DFT results

According to HISS, a Ga DB backed by three N atoms near the GaN(0001)/HfO2 interface (0.7 Å into the GaN from interface 1, the Ga face, (0001), of GaN against HfO2, total charge 0, reaction: Ga-H + HF → Ga-F + H2) (remark: one path at one site in one model; not checked against measurements) has an initial-state energy E_IS referenced to the isolated neutral passivated dangling bond and HF(g) of 0.08 eV, a transition-state energy E_TS referenced to the isolated neutral passivated dangling bond and HF(g) of 0.67 eV, a ΔE of the final state (reference: passivated site alone at q = 0 and free HF) of -0.48 eV and a reaction energy from isolated reactants to isolated products of -0.95 eV.
At the HISS level, a Ge dangling bond with three Ge back-bonds in the near-interface region of Ge(001) covered by GeO2 (1.5 Å into the Ge from interface 2, total charge 0, reaction: Ge-H + HF → Ge-F + H2) (remark: one path at one site in one model; the reactants have a lower arrangement; not checked against measurements) shows an initial-state energy E_IS referenced to the isolated neutral passivated dangling bond and HF(g) of 0.05 eV.